ordered In0.5Ga0.5SbO4 (space group P-1) was studied in GAM (remark: doubtful: it includes the strain energy of another functional's geometry), where its enthalpy of mixing ΔH_mix from the P21/c end members GaSbO4 and InSbO4 equals 12.15 meV atom⁻¹.